With HSE06+D3, we obtain for C20H16Br2 in P-1, #2 (at p = 3 GPa) a longest center-to-vertex distance in the H coordination polyhedron of 1.083 angstrom and a relative volume change of -15.60 %.

Calculations on C2H6Br5SeTa in Cmc21, #36 ((100) in-plane biaxial strain of +0.8%) with r²SCAN+D3(BJ) yield a longest center-to-vertex distance in the H coordination polyhedron of 1.088 angstrom and an out-of-plane strain normal to (100) of -0.320 %.

Calculations on C8H8ClNO6 in P-1, #2 (at p = 6 GPa) with HSE06+D3 yield a longest center-to-vertex distance in the H coordination polyhedron of 1.082 angstrom and a relative volume change of -19.05 %.

With r²SCAN+rVV10, we obtain for Si2H2Cl4 in P21/c (+1% uniaxial strain along [001]) a longest center-to-vertex distance in the H coordination polyhedron of 1.475 angstrom.

With r²SCAN+D3(BJ), we obtain for C2H6Cd in P21/c, #14 (at p = 6 GPa) a longest center-to-vertex distance in the H coordination polyhedron of 1.089 angstrom and a relative volume change of -22.74 %.

Calculations on C4H7BrINTe2 in Cc (+1% uniaxial strain along [001]) with HSE yield a longest center-to-vertex distance in the H coordination polyhedron of 1.095 angstrom and a mean strain normal to the load axis of -0.118 %.

Calculations on C6H2Cl2O4 in P21/c, #14 (at p = 1.5 GPa) with r²SCAN+D3(BJ) yield a longest center-to-vertex distance in the H coordination polyhedron of 0.994 angstrom and a relative volume change of -7.206 %.

With r²SCAN+rVV10, we obtain for C6H14N8NiO2 in P21/c, #14 a longest center-to-vertex distance in the H coordination polyhedron of 1.095 angstrom.

With r²SCAN+D3(BJ), we obtain for C4H10NO5Re in Pca21, #29 (at p = 1.5 GPa) a longest center-to-vertex distance in the H coordination polyhedron of 1.097 angstrom and a relative volume change of -7.033 %.

With r²SCAN, we obtain for ordered H3In0.5Ga0.5NF3 in Cm, #8 ((001) in-plane biaxial strain of -1%) a longest center-to-vertex distance in the H coordination polyhedron of 1.027 angstrom and an out-of-plane strain normal to (001) of 0.837 %.